DFT results

Y2ScIn2N5 [Immm]
functional: GGA-PBE
ΔH_mix relative to Sc3In2N5 (Immm) and Y3In2N5 (Immm): 15.33 meV atom⁻¹